Computed values

Within transition-state theory on rev-vdW-DF2//r²SCAN+rVV10, RuO4 adsorbed on a full inhibitor layer of N,N-dimethylaniline (bound by PhNMe2 → C8H10N* + ½ H2; 1.9 per nm²), less one molecule per cell, on clean Ru(0001) surface (1.57 nm² supercell) (remark: not checked against measurements; with estimated vibrations) is found to have a Arrhenius activation energy of molecular desorption (250 °C) of 4.14 eV, a log10 of the rate constant of molecular desorption in s⁻¹ (150 °C) of -31.6, a log10 of the rate constant of molecular desorption in s⁻¹ (250 °C) of -22.2 and a log10 of the rate constant of molecular desorption in s⁻¹ (350 °C) of -15.8.
An oxygen divacancy (Vac_O–Vac_O) in β-Ga2O3 in No. 12 (O sites: CN = 3 to Ga, d_avg = 1.91 Å, and CN = 3 to Ga, d_avg = 1.87 Å, M = 0 μB (q = +2), 1 μB (q = +1)) was studied in DD-r²SCAN (remark: one charge is never the lowest (negative U); from an extrapolated curve; such values missed their lab check), where its relaxation energy (charge +1, from the geometry of charge +2) equals 1.29 eV and its Huang Rhys factor (charge +1, from the geometry of charge +2) equals 54.
the homogeneous gas reaction TiF4 + H → TiF3 + HF (abstraction by H) was studied in PW6B95-D3(BJ)//ωB97X-D3(BJ) (remark: the same calculation in ωB97M-V missed its lab check on transition metals' reaction enthalpies), where its reaction enthalpy at 298 K equals -21.9 kJ/mol.
an interfacial Ge dangling bond (Si₂Ge back-bonds) at SiO2 on unstrained Si0.25Ge0.75(001) (0.9 Å into the Si0.25Ge0.75 from interface 1, total charge +1, reaction: Ge-H + H in a bond of the channel → bare Ge + H2) was studied in r²SCAN + transition-state theory with a kT/h prefactor (remark: one path at one site in one model; the same calculation in HSE06 missed its lab check), where its log10 of the zero-point-corrected forward rate per second (at 125 °C) equals 2.6, its log10 of the zero-point-corrected forward rate per second (at 400 °C) equals 7.1, its log10 of the zero-point-corrected reverse rate per second (at 125 °C) equals 10.8 and its log10 of the zero-point-corrected reverse rate per second (at 400 °C) equals 11.9.